{"formula": "(0001)-oriented FeWN2 surface", "sg": "P63/mmc, hexagonal", "case": "outermost layer half a layer of Fe, subsurface N", "xc": "DFT-r2SCAN", "moment within spheres of topmost atoms (Fe) [μB]": 3.12}
{"formula": "(013)-oriented MgAlCrO4 spinel surface", "sg": "Imma, orthorhombic", "case": "outermost layer half a layer of Cr, subsurface 2 O", "xc": "r2SCAN+U", "moment within spheres of topmost atoms (Cr) [μB]": 2.80}
{"formula": "(221)-oriented Cr2IrB2 surface", "sg": "Pnnm, orthorhombic", "case": "outermost layer Cr2B2, subsurface Ir", "xc": "DFT-r2SCAN", "moment within spheres of topmost atoms (Cr) [μB]": 2.81}
{"formula": "Cu2MnIn", "sg": "Fm-3m", "case": "(111) surface, ending in half a plane of Mn over Cu", "xc": "DFT-r2SCAN", "moment within spheres of topmost atoms (Mn) [μB]": 4.14}
{"formula": "(100)-oriented PrCoSb2 surface", "sg": "P4/nmm, tetragonal", "case": "outermost layer PrCoSb2, subsurface PrCoSb2", "xc": "DFT-r2SCAN", "remark": "4f moments left out", "moment within spheres of topmost atoms (Co) [μB]": 1.52}
{"formula": "(110)-oriented Pu(IO3)4 surface", "sg": "P42/n, tetragonal", "case": "outermost layer O, subsurface I2O2", "xc": "r2SCAN+rVV10", "moment within spheres of topmost atoms (Pu) [μB]": 3.59}
{"formula": "(001)-oriented SmVO3 surface", "sg": "Pnma, orthorhombic", "case": "outermost layer 2 O, subsurface O", "xc": "r2SCAN+U", "remark": "4f moments left out", "moment within spheres of topmost atoms (V) [μB]": 1.39}
{"formula": "(20-1)-oriented MnNb2Te6 surface", "sg": "C2/m, monoclinic", "case": "outermost layer Te, subsurface 2 Te", "xc": "r2SCAN+rVV10", "moment within spheres of topmost atoms (Mn) [μB]": 3.51}
{"formula": "phosphophyllite (Zn2Fe(PO4)2·4H2O)", "case": "(10-1) surface, outermost layer H, subsurface half a layer of H and H", "xc": "r2SCAN+U", "moment within spheres of topmost atoms (Fe) [μB]": 3.50}
{"formula": "(101)-oriented V5Ge3 surface", "sg": "I4/mcm, tetragonal", "case": "outermost layer V, subsurface Ge", "xc": "DFT-r2SCAN", "moment within spheres of topmost atoms (V) [μB]": 1.75}
{"formula": "(101)-oriented Ba2BiCoO6 surface", "sg": "I4/mmm, tetragonal", "case": "outermost layer half a layer of Bi, subsurface BaO2", "xc": "DFT-r2SCAN", "moment within spheres of topmost atoms (Co) [μB]": 1.98}
{"formula": "(100)-oriented Fe4Al3Ge surface", "sg": "P4/mmm, tetragonal", "case": "outermost layer half a layer of Fe, subsurface Al3Ge", "xc": "DFT-r2SCAN", "moment within spheres of topmost atoms (Fe) [μB]": 2.92}